formula & symmetry & system & theory & remark & result \\
\hline
Mg at the Mo(110)/TiN(111) coincidence interface with N-terminated TiN & - & interfacial solute density of one atom per 0.98 nm², 14:13 surface cells in coincidence at 0.8°, TiN side strained by 0.2% and -2.7% & PBEsol & not checked against measurements; an idealized interface, with no sites tried inside the TiN & segregation energy from a substitutional site in bulk Mo (negative if bound) (most stable site) -0.83 eV \\
baddeleyite-type HfO$_{2}$ & - & nearest-neighbor S$_{\mathrm{O}}$–Cu$_{\mathrm{i}}$ pair, charge 0, spin 1/2, on the O site with 3 Hf at a mean 2.08 Å, about C1 symmetry, nucleus: Cu with 2 O at 1.98 to 2.31 Å, 1 S at 2.20 Å and 4 Hf at 2.65 to 2.84 Å, part of the defect and with the most spin & DD-PBE0 on HSE06 geometries & transition-metal guests' couplings missed their lab check; this charge is never the stable one & isotropic ⁶³Cu hyperfine coupling a 2094 MHz; axial ⁶³Cu hyperfine coupling b (A∥ = a + 2b) 43.5 MHz \\
clean RuAl(110) & - & ordered monolayer of the phosphonic acid C8H19O3P (R-PO(OH)2 → RPO3H* + ½ H2, R = octyl), 3.19 molecules per square nanometre, with 2 in the computational cell & r2SCAN+rVV10 on rev-vdW-DF2 geometries & not checked against measurements; r2SCAN+rVV10's magnetism here may be an artefact & reaction energy per molecule (from the uncoated surface and the gas, negative if favourable) -2.65 eV; work function of the uncoated surface 4.82 eV \\
bare Ir(111) & - & band of the scissor of CH2 bonded to C and Ir (one mode per cell) at the reacting site after the step ZnEt2 → ZnEt* + Et*, 1.0 nm² cell & r2SCAN+rVV10 & not checked against measurements; noisy force constants; the product may have lower forms & infrared intensity (per cell, field normal to the surface) 0.1 km/mol \\
interstitial O near the interface of Al2O3 on cation-terminated In0.5Ga0.5As(001) & - & 0.8 Å into the In0.5Ga0.5As from interface 2, the lower cation-terminated (001) face of In0.5Ga0.5As against Al2O3, bonded to 1 As + 1 In at charge 0, bonded to 1 Ga + 2 In at charge -2 & TASK & one site in one model; shallow levels aren't counted & stable charge with the Fermi level at the VBM of In0.5Ga0.5As 0.00 e; stable charge with the Fermi level at the CBM of In0.5Ga0.5As -2 e \\
amorphous Ga-Zn oxide (Ga:Zn = 1:5) & - & Zn atom (bonded to 4 O at 1.90 to 2.02 Å), defect-free, quenched sample 6 & r2SCAN & such values missed their lab check; a learned potential made the glass & quadrupole coupling C_Q of ⁶⁷Zn 18.0 MHz; field-gradient asymmetry η 0.68 \\
gas-phase abstraction Sb(N(CH$_{3}$)$_{2}$)3 + H → Sb(CH$_{3}$NCH$_{2}$)(N(CH$_{3}$)$_{2}$)2 + H$_{2}$ & - & - & transition-state theory with Eckart tunneling on ωB97M-V//ωB97X-D3(BJ) & - & log10 of the reaction probability per collision (100 °C, high-pressure limit) -3.4; log10 of the reaction probability per collision (200 °C, high-pressure limit) -3.1; log10 of the reaction probability per collision (300 °C, high-pressure limit) -2.9; log10 of the reaction probability per collision (400 °C, high-pressure limit) -2.7 \\
substitutional F at the O site in a-InGaZnO with In:Ga:Zn = 3:1:1 & - & original O-site coordination: 1 Ga + 3 In at 2.00, 2.19, 2.32 and 2.34 Å, respectively & HISS & a learned potential made the glass; not checked against measurements; one site in one model & Fermi level, counted upwards from the conduction band minimum, at which the ion takes two electrons and parts into a neutral O vacancy and a distant ion (charge +1) 1.30 eV \\
NbSi$_{2}$ & P6$_{2}$22 & P bound to the Si vacancy, P adjacent to 5 Nb and 7 Si & r2SCAN & - & Bader charge of P -1.00 e; Bader volume of P 16.5 Å³ \\
adsorbate-free Au(111) & - & reaction H2 → H* + H* (dissociative adsorption), surface cell area 1.16 nm² & r2SCAN+rVV10 & - & zero-point correction to the activation barrier (from the adsorbed state) -0.05 eV; zero-point correction to the transition-state energy (relative to the separated reactants) -0.02 eV; zero-point correction to the adsorption energy before reaction 0.03 eV; zero-point correction to the reaction energy (from the separated reactants to the product) -0.01 eV \\
AlGa$_{7}$As$_{8}$ & F-43m & point defect Ni$_{\mathrm{Al}}$, chemically ordered alloy, growth conditions giving the lowest formation energy, Δμ(Ni) = -0.36 eV, Δμ(Al) = -1.02 eV with respect to elemental Ni and Al & r2SCAN with HSE06 band edges & not checked against measurements & formation energy with Fermi level at valence band top (charge 0) 1.42 eV; formation energy with Fermi level at valence band top (charge -1) 1.92 eV; formation energy with Fermi level at valence band top (charge -2) 3.22 eV; formation energy with Fermi level in mid gap 1.18 eV \\
MgO & Fm-3m & Ga on Mg's site next to N on O's site, in its lowest form at each charge & r2SCAN & not checked against measurements & relaxation volume (charge 0) 1.9 Å³; slope of the formation energy with tensile biaxial strain in the (001) plane (charge 0, minimum over orientations) -49 meV/%; slope of the formation energy with tensile biaxial strain in the (001) plane (charge 0, maximum over orientations) -16 meV/%; slope of the formation energy with tensile strain under uniaxial stress along [110] (charge 0, minimum over orientations) -23 meV/%; slope of the formation energy with tensile strain under uniaxial stress along [110] (charge 0, maximum over orientations) -8 meV/% \\